Computed values

formula, space group, functional, volume per atom [Å^3/atom]
CdNi4Sc, #216, r²SCAN, 13.2
HfPu3O7, #63, r²SCAN, 14.2
MnHgNaCl5, #15, r2SCAN+U+rVV10, 25.8
SnTiNaCl6, #15, r2SCAN+U+rVV10, 25.4
Mg4Ba3Ge4, #71, r²SCAN, 26.5
Ca3Te2S, #164, r2SCAN+rVV10, 28.7
ordered ZrFeIrGa0.5Al0.5, #115, r²SCAN, 15.4
ZnAg2Mg6, #164, r²SCAN, 19.1
RbAg4Cl7, Immm, r2SCAN+rVV10, 23.7
Fe2(O2)F5, Imma, r2SCAN+U, 12.9
Cu3Al2Se6O18, #14, r²SCAN, 12.8
C16H26Cl2N2O16, P-1, r2SCAN+rVV10, 8.8
Y6GeBi2Te3, #12, r2SCAN+rVV10, 29.2
Sn2Ca7GeN2, #65, r²SCAN, 23.4
ZnSr8Ba2, #12, r²SCAN, 53.6
YLa5Se6, #12, r2SCAN+rVV10, 27.3